DFT results

| Compound | Symmetry | Case | Theory | min. optical phonon freq. at Γ (imag. as negative) [cm-1] |
|---|---|---|---|---|
| NbW | Cmmm | -0.75% [010] uniaxial strain | PET-OMat-S (machine-learned potential) | 149.7 |